Computed values

| formula | system | method | remark | result |
|---|---|---|---|---|
| aqueous-phase [TeOF2(OH)3]− | oct., spin mult. 1 | ωB97M-V/SMD//B3LYP-D4 with no outer waters | - | lowest Wiberg bond order from Te to F 0.41; highest Wiberg bond order from Te to F 0.42; Wiberg bond order from Te to oxo 0.99; lowest Wiberg bond order from Te to hydroxide 0.59; highest Wiberg bond order from Te to hydroxide 0.60 |
| gaseous As(OEt)2 | name: diethoxoarsenic | PBE0-D3(BJ)//ωB97X-D3(BJ) | not checked against measurements | vertical ionization energy 7.66 eV; adiabatic ionization energy 6.78 eV; vertical electron affinity 0.56 eV; adiabatic electron affinity 0.91 eV; anion vertical detachment energy 1.14 eV |
| SiO2 (amorphous, surface OH: 4.1 nm⁻²) | band of the N-C stretch of CH3 bonded to N (mixed with the N-C stretch of CH2 bonded to C and N; skeletal bend at Hf bonded to three N and O; the 2nd highest in wavenumber of 3 such; one mode per cell) at the reacting site after the step O-H* + Hf(NEtMe)4 → O-Hf(NEtMe)3* + HNEtMe, lateral cell size 1.5 nm² | rev-vdW-DF2 | one small patch, and a learned potential made the glass; the product may have lower forms | mean length of the stretching bonds 1.460 Å |
| gaseous Hf(NMe2)2(OH)2⁺ | doublet, cation of: bis(dimethylamido)dihydroxohafnium | ωB97X-D3(BJ) | - | Hirshfeld charge on the Hf atom 0.90 e; least positive Hirshfeld charge on one dimethylamido ligand 0.06 e; most positive Hirshfeld charge on one dimethylamido ligand 0.38 e; Hirshfeld charge on each hydroxo ligand -0.17 e; Hirshfeld spin population on the Hf atom -0.04; lowest Hirshfeld spin population on one dimethylamido ligand 0.21 |